DFT results

r²SCAN predicts that Ti₃TaRu₄(110) (P4/mmm, No. 123) (6.5 Å film) has a ⟨dNN⟩ of 2.609 Å, a distance between the top and bottom atomic planes of the slab of 4.479 Å and a minimum nearest-neighbour distance of 2.529 Å.

HSE06 predicts that a neutral F interstitial in Ga₆AsSb₅ (C2, No. 5) (36-atom cell, from the pure elements) (remark: doubtful: it includes the strain energy of another functional's geometry) has a defect formation energy of -1.64 eV.

PET-OMAD-S+D3(BJ) (machine-learned potential) predicts that In₂Al₄Te₅Se (Cm, No. 8) has a formation energy from the elements of -0.28 eV/atom.

r2SCAN+SOC gives Ge replacing Si in Nb₄AlSiC₂ (P6̄m2, No. 187) (1 in 4) a density of states N(E) averaged over approximately EF ± 0.4 eV of 0.369 states/eV per atom.

r²SCAN gives MgLa₂MnC (P4/mmm, No. 123) a density of states N(E) averaged over approximately EF ± 0.4 eV of 0.668 states/eV per atom, a spin polarization near the Fermi level of 7.16 % and a largest local spin magnetic moment μ_spin of 3.061 Bohr magnetons.

r²SCAN gives a neutral B interstitial in Nb5B2As (Fmmm) (32-atom cell) a density of states N(E) averaged over approximately EF ± 0.4 eV of 0.327 states/eV per atom.

HSE06 gives In substituting for Ga in Ba2GaBi5 (I4mm) (1 in 4) (remark: doubtful) a density of states N(E) averaged over approximately EF ± 0.4 eV of 0.371 states/eV per atom.

r²SCAN predicts that Mg₃Y₃Pd₂Au(101̄0) (P6̄2m, No. 189) (6.4 Å film) has a surface energy of 1.23 J/m^2.

r2SCAN+rVV10 predicts that Ge substituting for Co in hcp Co (P63/mmc) (1 in 36) (remark: doubtful) has a total spin magnetic moment of the cell of 60.02 Bohr magnetons.

r²SCAN predicts that Cd replacing Ga (site 5 of 7) in Ga₇AlSb₈ (Cm, No. 8) (1 in 21) (remark: doubtful) has a substitution energy of 0.63 eV.

HISS predicts that PdNi₄(100) (I4/mmm, No. 139) (8.9 Å film) has a theoretical E_gap of 0.00 eV.

optB88-vdW gives PdZrAs₂(100) (P4/nmm, No. 129) (7.7 Å film) a vacuum work function of 4.79 eV.